First-principles data

GaP (F-43m), primary knock-on gallium atom, E_PKA = 27.1 eV, one run, T = 0 K, 144 atoms, CN = 4 (P), initial velocity along [-1 0.15 0.55], 46° off the PKA→bonded neighbor vector, impact parameter b = 1.1 Å to P 4.4 Å ahead by r2SCAN molecular dynamics -> kinetic energy of the primary knock-on atom at 58.31 fs 1.81 eV, kinetic energy of the primary knock-on atom at 85.65 fs 1.61 eV, kinetic energy of the primary knock-on atom at 130.96 fs 1.47 eV, kinetic energy of the primary knock-on atom at 196.35 fs 0.49 eV, kinetic energy of the primary knock-on atom at 293.5 fs 0.90 eV, kinetic energy of the primary knock-on atom at 436.8 fs 0.03 eV
Si2N2O, recoiling Si atom, sinoite structure, axes c < b < a, bonded to 3 N and 1 O, 200-atom cell at 0 K, kicked along [-0.32 1 -0.84], 36° from pointing at a bonded neighbour, on a line that passes 1.0 Å from the O atom 3.6 Å ahead, one trajectory after a recoil of 61.6 eV by r2SCAN molecular dynamics -> kinetic energy of the primary knock-on atom at 413.66 fs 0.20 eV, kinetic energy of the primary knock-on atom at 619.76 fs 0.30 eV
BN, primary knock-on nitrogen atom, h-BN structure, bonded to 3 B, 192-atom cell, 0 K, r2SCAN+rVV10 lattice parameters, PKA direction [1 -0.55 -0.45 -0.43] in four-index notation, 45° off-bond, 0.6 Å impact parameter on the N atom 5.0 Å ahead, individual trajectory, recoil energy 24.8 eV by r2SCAN molecular dynamics -> kinetic energy of the primary knock-on atom at 2.43 fs 21.09 eV, kinetic energy of the primary knock-on atom at 3.67 fs 17.91 eV, kinetic energy of the primary knock-on atom at 5.65 fs 14.80 eV, kinetic energy of the primary knock-on atom at 7.88 fs 12.50 eV, kinetic energy of the primary knock-on atom at 12.05 fs 8.24 eV, kinetic energy of the primary knock-on atom at 17.11 fs 5.34 eV
ZnGaInO4, primary knock-on oxygen atom, layered, ordered Ga/Zn sites, lattice constants b < a < c, 2 Ga + 2 Zn neighbours, 182 atoms, T = 0 K, PKA direction [0.08 1 0.03], 40° from the nearest bond direction, impact parameter 0.6 Å on the O atom 3.2 Å along the path, single run with E_PKA = 17.2 eV by r2SCAN molecular dynamics (remark: may be off, as a trajectory didn't conserve energy well) -> kinetic energy of the primary knock-on atom at 3.12 fs 15.80 eV, kinetic energy of the primary knock-on atom at 3.91 fs 15.02 eV, kinetic energy of the primary knock-on atom at 5.5 fs 13.07 eV, kinetic energy of the primary knock-on atom at 8.91 fs 10.79 eV, kinetic energy of the primary knock-on atom at 12.76 fs 10.50 eV, kinetic energy of the primary knock-on atom at 18.79 fs 6.33 eV
WSe2, primary knock-on selenium atom, 2H, struck atom bonded to 3 W, 150-atom supercell, T = 0 K, r2SCAN+rVV10 lattice, kick direction near 3° off [0001], 47° from pointing at a bonded neighbour, straight-line path 0.2 Å from the Se atom 3.3 Å in front, one run after a 42.8 eV kick by r2SCAN molecular dynamics -> kinetic energy of the primary knock-on atom at 5.55 fs 39.68 eV, kinetic energy of the primary knock-on atom at 9.05 fs 34.36 eV, kinetic energy of the primary knock-on atom at 12.86 fs 27.21 eV, kinetic energy of the primary knock-on atom at 18.88 fs 15.70 eV, kinetic energy of the primary knock-on atom at 27.62 fs 1.76 eV, kinetic energy of the primary knock-on atom at 41.89 fs 0.48 eV
GaSb (F-43m), primary knock-on gallium atom, E_PKA = 8.29 eV, one run, T = 0 K, 144 atoms, CN = 4 (Sb), initial velocity ≈3° off [110] and 38° off the PKA→bonded neighbor vector, impact parameter b = 0.2 Å to Ga 4.3 Å ahead by r2SCAN molecular dynamics -> kinetic energy of the primary knock-on atom at 60.65 fs 3.23 eV, kinetic energy of the primary knock-on atom at 89.26 fs 2.16 eV, kinetic energy of the primary knock-on atom at 128.85 fs 0.58 eV, kinetic energy of the primary knock-on atom at 196.35 fs 0.14 eV, kinetic energy of the primary knock-on atom at 293.85 fs 0.19 eV, kinetic energy of the primary knock-on atom at 436.35 fs 0.03 eV
ordered In0.5Ga0.5As, primary knock-on arsenic atom, CuAu-ordered zinc blende, struck atom bonded to 2 Ga and 2 In, 144-atom supercell at 0 K, kick about 3° off [1-11] and 5° off the nearest bond, aimed 0.2 Å wide of the Ga atom 2.5 Å ahead, single trajectory following a 9.95 eV recoil by r2SCAN molecular dynamics -> kinetic energy of the primary knock-on atom at 61.89 fs 1.04 eV, kinetic energy of the primary knock-on atom at 90.39 fs 0.77 eV, kinetic energy of the primary knock-on atom at 137.12 fs 0.17 eV, kinetic energy of the primary knock-on atom at 204.62 fs 0.05 eV, kinetic energy of the primary knock-on atom at 302.12 fs 0.09 eV, kinetic energy of the primary knock-on atom at 452.12 fs 0.07 eV